The reaction [C5H15N2Si]* + Ru(tmm)(CO)3 → [C5H15N2Si]Ru(tmm)(CO)2* + CO (Ru(tmm)(CO)3 = tricarbonyl(trimethylenemethane)ruthenium) at a full inhibitor layer of tris(dimethylamino)(methyl)silane (bound by SiMe(NMe2)3 + H* → SiC5H15N2* + C2H7N; 1.4 per nm²) on amorphous SiO$_2$ with 4.1 OH/nm² (1.45 nm² cell, gas at 10 Pa) was studied in transition-state theory on ωB97M-V//r2SCAN+rVV10 (remark: not checked against measurements; an unconfirmed saddle; one patch of a glass that a learned potential made; the slab has a lower form; with estimated vibrations), where its log10 k$_{fwd}$ (k$_{fwd}$ in s⁻¹, adsorbed reactant) at 250 °C equals -6.2.
Within transition-state theory on HSE06-D3(BJ)//r2SCAN+rVV10, the reaction [C7H5O2]* + Ru(EtCp)2 → EtCp* + [C7H5O2]Ru(EtCp) (Ru(EtCp)2 = bis(ethylcyclopentadienyl)ruthenium) at a full inhibitor layer of benzoic acid (bound by PhCOOH + NH2* → C7H5O2* + NH3; 4.3 per nm²) on a-Si$_3$N$_4$ surface bearing 4.3 NH$_2$ groups and 4.3 NH groups per nm² (1.16 nm² cell, gas at 10 Pa) (remark: not checked against measurements; from a constrained structure, not a true saddle; its edge-sharing tetrahedra may be unusually reactive; one patch of a glass that a learned potential made; the slab has a lower form; with estimated vibrations) is found to have a log10 k$_{fwd}$ (k$_{fwd}$ in s⁻¹, adsorbed reactant) at 250 °C of -93.0.
The reaction O-[C4H12NSi]* + HfCp(OMe)3 → O-Hf(C5H5)(OMe)2* + [C4H12NSi]OMe (HfCp(OMe)3 = (cyclopentadienyl)trimethoxohafnium) at a full inhibitor layer of bis(dimethylamino)dimethylsilane (bound by SiMe2(NMe2)2 + H* → SiC4H12N* + C2H7N; 1.7 per nm²), less one molecule per cell, on amorphous HfO$_2$ with 6.7 OH/nm² (1.19 nm² cell, gas at 10 Pa) was studied in transition-state theory on ωB97M-V//r2SCAN+rVV10 (remark: not checked against measurements; one patch of a glass that a learned potential made; with estimated vibrations), where its log10 k$_{fwd}$ (k$_{fwd}$ in s⁻¹, adsorbed reactant) at 250 °C equals -5.3.